DFT results

the gas-phase dissociative ionization e⁻ + Sr(C5Me5)2 → Sr(C5Me5) + C5Me5⁺ + 2 e⁻ by PBE0-D3(BJ)//ωB97X-D3(BJ) (remark: not checked against measurements) → thermochemical threshold Eth(0 K) 9.96 eV
the gas-phase dissociative electron attachment e⁻ + Co(SiCl3)(CO)2 → Co(CO)2⁻ + SiCl3 by r²SCAN-D4//ωB97X-D3(BJ) (remark: not checked against measurements; a ground state's spin is unsure) → thermochemical threshold Eth(0 K) 1.03 eV
the gas-phase dissociative electron attachment e⁻ + SbOCl2 → SbCl2⁻ + O by r²SCAN-D4//ωB97X-D3(BJ) (remark: not checked against measurements; a ground state's spin is unsure) → thermochemical threshold Eth(0 K) 1.40 eV
gas-phase ion-pair formation e⁻ + Si(vinyl)Cl3 → SiCl3⁻ + C2H3⁺ + e⁻ by B2GP-PLYP-D3(BJ)//ωB97X-D3(BJ) (remark: not checked against measurements) → thermochemical threshold Eth(0 K) 10.01 eV
electron-attachment-induced fragmentation of vapor-phase ZrCl3Br into ZrCl2Br⁻ and neutral Cl by r²SCAN-D4//ωB97X-D3(BJ) (remark: not checked against measurements; a ground state's spin is unsure) → thermochemical threshold Eth(0 K) 3.60 eV
gas-phase dissociative electron attachment e⁻ + Cu(NMe2) → Cu + NMe2⁻ by ωB97M-V//ωB97X-D3(BJ) (remark: not checked against measurements) → thermochemical threshold Eth(0 K) 1.40 eV
gas-phase dissociative electron attachment e⁻ + EtCOMe → CH3CO⁻ + C2H5, parent molecule: 2-butanone by PBE0-D3(BJ)//ωB97X-D3(BJ) (remark: not checked against measurements) → thermochemical threshold Eth(0 K) 3.17 eV
gas-phase dissociative ionization e⁻ + V(O)Me → VO + CH3⁺ + 2 e⁻ by ωB97M-V//ωB97X-D3(BJ) (remark: not checked against measurements) → thermochemical threshold Eth(0 K) 12.14 eV
gas-phase dissociative electron attachment e⁻ + ZnEt(NMe2) → ZnEt⁻ + NMe2 by ωB97M-V//ωB97X-D3(BJ) (remark: not checked against measurements) → thermochemical threshold Eth(0 K) 2.12 eV
the gas-phase dissociative electron attachment e⁻ + SnHBr → SnH + Br⁻ by B2GP-PLYP-D3(BJ)//ωB97X-D3(BJ) (remark: not checked against measurements) → thermochemical threshold Eth(0 K) 0.10 eV
gas-phase dissociative electron attachment e⁻ + RuMeCl2 → RuCl2 + CH3⁻ by CCSD(T)//ωB97X-D3(BJ) (remark: not checked against measurements) → thermochemical threshold Eth(0 K) 1.86 eV
electron-attachment-induced fragmentation of vapor-phase GaH3(AsH3) into GaH2(AsH3)⁻ and neutral H by PBE0-D3(BJ)//ωB97X-D3(BJ) (remark: not checked against measurements) → thermochemical threshold Eth(0 K) 2.21 eV
H⁻ formation from gaseous SO2H2 by electron-induced ion-pair dissociation, leaving a rearranged HSO2⁺ fragment by PBE0-D3(BJ)//ωB97X-D3(BJ) (remark: not checked against measurements) → thermochemical threshold Eth(0 K) 10.36 eV
gas-phase dissociative electron attachment e⁻ + RhCp(C2H4)(CO) → Rh(C2H4)(CO)⁻ + Cp by PBE0-D3(BJ)//ωB97X-D3(BJ) (remark: not checked against measurements) → thermochemical threshold Eth(0 K) 2.00 eV
gas-phase dissociative ionization e⁻ + InMe3(OMe2) → InMe2(OMe2)⁺ + CH3 + 2 e⁻ by r²SCAN-D4//ωB97X-D3(BJ) (remark: not checked against measurements) → thermochemical threshold Eth(0 K) 7.63 eV
gas-phase dissociative ionization e⁻ + AlMe(SiMe3) → Al(SiMe3)⁺ + CH3 + 2 e⁻ by r²SCAN-D4//ωB97X-D3(BJ) (remark: not checked against measurements) → thermochemical threshold Eth(0 K) 8.69 eV
dissociative electron attachment to gas-phase CH2Cl yielding Cl⁻ and CH2 by CCSD(T)//ωB97X-D3(BJ) (remark: not checked against measurements) → thermochemical threshold Eth(0 K) 0.47 eV
the gas-phase dissociative ionization e⁻ + Rh(NMe2) → Rh⁺ + NMe2 + 2 e⁻ by PBE0-D3(BJ)//ωB97X-D3(BJ) (remark: not checked against measurements; an atom's spin-orbit lowering may be too small) → thermochemical threshold Eth(0 K) 9.65 eV
gas-phase electron-impact dissociative ionization e + CoI(CO)3 → CoI(CO)2⁺ + CO + 2e by PBE0-D3(BJ)//ωB97X-D3(BJ) (remark: not checked against measurements; a ground state's spin is unsure) → thermochemical threshold Eth(0 K) 9.47 eV
reaction CFI2(g) + e⁻ → CFI⁺(g) + I(g) + 2e⁻ by PBE0-D3(BJ)//ωB97X-D3(BJ) (remark: not checked against measurements) → thermochemical threshold Eth(0 K) 10.83 eV
gas-phase dissociative electron attachment e⁻ + InMe(OSiH3) → InMe⁻ + SiH3O by ωB97M-V//ωB97X-D3(BJ) (remark: not checked against measurements) → thermochemical threshold Eth(0 K) 2.61 eV
the gas-phase dissociative ionization e⁻ + Mo(iPr)Cl5 → Mo(iPr)Cl4⁺ (rearranged) + Cl + 2 e⁻ by B2GP-PLYP-D3(BJ)//ωB97X-D3(BJ) (remark: not checked against measurements) → thermochemical threshold Eth(0 K) 9.37 eV
dissociative electron attachment to gas-phase CuHF yielding F⁻ and CuH by ωB97M-V//ωB97X-D3(BJ) (remark: not checked against measurements) → thermochemical threshold Eth(0 K) 0.01 eV
the gas-phase ion-pair formation e⁻ + AlMe(NEtMe) → AlMe⁺ + NEtMe⁻ + e⁻ by CCSD(T)//ωB97X-D3(BJ) (remark: not checked against measurements) → thermochemical threshold Eth(0 K) 9.60 eV